## wurtzite gallium monophosphide
WC results
lowest optical phonon at the zone centre (negative if imaginary): 72.15 cm⁻¹

## ZrTiSrPbO<sub>6</sub> (F-43m, #216), keeping the BaSrTiZrO<sub>6</sub> lattice
DFT-PBEsol results
lowest optical phonon at the zone centre (negative if imaginary): -130.3 cm⁻¹
mean electronic relative permittivity: 6.517

## Sn<sub>2</sub>Pd<sub>2</sub>Mg (P4/nmm, #129)
SevenNet-0 (machine-learned potential) results
lowest optical phonon at the zone centre (negative if imaginary): 15.23 cm⁻¹

## ordered PbSe<sub>0.5</sub>Te<sub>0.5</sub> (P4/mmm, #123), -0.75% uniaxial strain parallel to [110]
GFN1-xTB (tight binding) results
lowest optical phonon at the zone centre (negative if imaginary): -76.01 cm⁻¹

## CsO (Immm)
DFT-PBE results
lowest optical phonon at the zone centre (negative if imaginary): 61.24 cm⁻¹

## SnGeSeTe (R3m)
DFT (LDA) results
lowest optical phonon at the zone centre (negative if imaginary): 70.25 cm⁻¹

## CdSnO3 (R32)
SevenNet-l3i5+D3(BJ) (machine-learned potential) results
lowest optical phonon at the zone centre (negative if imaginary): 73.50 cm⁻¹

## scandium orthoaluminate (P6<sub>3</sub>/mmc, #194)
DFT-PBEsol results
lowest optical phonon at the zone centre (negative if imaginary): 133.9 cm⁻¹
mean electronic relative permittivity: 4.101
long-wavelength refractive index (mean over directions): 2.025
birefringence (extraordinary less ordinary index): -0.086